Ni2PdSb [Pmmn] by r2SCAN => interband part of Im ε(ω) at a photon energy of 3 eV 12, interband part of Im ε(ω) at a photon energy of 5 eV 7.4
C18H4N2O4 [P2_1/c] by r²SCAN+rVV10 => average C Bader charge 0.36 e, average H Bader charge 0.15 e, average O Bader charge -1.15 e, average N Bader charge -1.27 e
KBe2InF8 [C2/m] by r2SCAN => energy separation between the two highest valence bands 0.01 eV
NpCm2O6 [P-3m1] by r2SCAN => calculated bandgap energy 0.48 eV
Ti4Mo2Si3C3 [C2/c] by r2SCAN => interband part of Im ε(ω) at a photon energy of 0.5 eV 88, interband part of Im ε(ω) at a photon energy of 0.75 eV 43, interband part of Im ε(ω) at a photon energy of 1 eV 27, interband part of Im ε(ω) at a photon energy of 1.25 eV 21, interband part of Im ε(ω) at a photon energy of 1.5 eV 20, interband part of Im ε(ω) at a photon energy of 2 eV 17
ScMnPd14 [P4/mmm] by r2SCAN => EFG V_zz (Sc) -0.43 ×10²¹ V/m², Sc-site field-gradient asymmetry parameter 0.00, size of the Sc NMR quadrupolar coupling C_Q 2.30 MHz, position of the highest-frequency peak in the scandium NQR spectrum 0.493 MHz, EFG V_zz (Mn) -0.10 ×10²¹ V/m², Mn-site field-gradient asymmetry parameter 0.00
K3Tl3PbO8 [R-3m] by r²SCAN shifted to the HSE06 gap => calculated offset of the absorption onset above the band gap 0.68 eV, direct optical absorption onset E_onset at 10 μm⁻¹ 3.37 eV, absorption coefficient at 589 nm from direct transitions 0.00 per μm, ideal solar cell efficiency for a 0.5 μm thick absorber with direct absorption only 7.8 %
C11H8Br2N4 [Cc] by r²SCAN+rVV10 => electron effective mass m_e* along the b direction 3.1 m_0, effective electron mass at 15° to the a direction 17 m_0